formula, symmetry, system, functional, remark, result
K2PtH4, P4/mmm, carriers: electrons, "a thermal average over PBEsol's bands (fitted to HSE06's, with spin-orbit coupling)", -, conduction-band conductivity mass m*σ based on HSE06 band energies 0.322 m_e
WSe2, R3m, carriers: electrons, "a thermal average over PBEsol's bands (fitted to HSE06's, with spin-orbit coupling)", -, conduction-band conductivity mass m*σ based on HSE06 band energies 0.410 m_e
Zn4GeO6, P3, carriers: electrons, a thermal average over PBEsol's bands (fitted to HSE06's), -, conduction-band conductivity mass m*σ based on HSE06 band energies 0.314 m_e
barium diselenide (BaSe2), No. 15, -, a thermal average over PBEsol's bands (fitted to HSE06's), not converged, conduction-band conductivity mass m*σ based on HSE06 band energies 0.309 m_e
ZnGe4Te5, P3m1, carriers: electrons, "a thermal average over PBEsol's bands (fitted to HSE06's, with spin-orbit coupling)", -, conduction-band conductivity mass m*σ based on HSE06 band energies 0.232 m_e
CdI2-type silicon disulfide, No. 164, carriers: electrons, a thermal average over PBEsol's bands (fitted to HSE06's), -, conduction-band conductivity mass m*σ based on HSE06 band energies 0.372 m_e
SnKSb, No. 186, carriers: electrons, "a thermal average over PBEsol's bands (fitted to HSE06's, with spin-orbit coupling)", -, conduction-band conductivity mass m*σ based on HSE06 band energies 0.255 m_e
Al4C3, P-3m1, carriers: electrons, a thermal average over PBEsol's bands (fitted to HSE06's), -, conduction-band conductivity mass m*σ based on HSE06 band energies 0.264 m_e
silicon carbide (SiC), No. 136, carriers: electrons, a thermal average over PBEsol's bands (fitted to HSE06's), -, conduction-band conductivity mass m*σ based on HSE06 band energies 0.356 m_e
DyTlSe2, No. 166, -, a thermal average over PBEsol's bands (fitted to HSE06's), -, conduction-band conductivity mass m*σ based on HSE06 band energies 0.823 m_e
NiAs-type BaO, P63/mmc, carriers: electrons, a thermal average over PBEsol's bands (fitted to HSE06's), -, conduction-band conductivity mass m*σ based on HSE06 band energies 0.579 m_e
anatase (titanium dioxide), -, -, a thermal average over PBEsol's bands (fitted to HSE06's), -, conduction-band conductivity mass m*σ based on HSE06 band energies 0.634 m_e; hole conductivity effective mass (HSE06 bands) 1.727 m_e